Computed values

With DD-RSH-CAM, we obtain for interstitial Fe (Fe(i)) in B20 ruthenium monosilicide a nearest-neighbour distance dNN of Fe (neighbour: Si), charge +1 of 2.12 Å, a nearest-neighbour distance dNN of Fe (neighbour: Si), charge 0 of 2.11 Å and a nearest-neighbour distance dNN of Fe (neighbour: Si), charge -1 of 2.12 Å.
Calculations on interstitial Fe (Fe(i)) in 4H-carborundum with HSE06 hybrid DFT yield a nearest-neighbour distance dNN of Fe (neighbour: Si), charge +2 of 2.11 Å, a nearest-neighbour distance dNN of Fe (neighbour: C), charge +1 of 2.07 Å, a nearest-neighbour distance dNN of Fe (neighbour: C), charge 0 of 1.83 Å, a nearest-neighbour distance dNN of Fe (neighbour: C), charge -1 of 1.94 Å and a nearest-neighbour distance dNN of Fe (neighbour: C), charge -2 of 2.01 Å.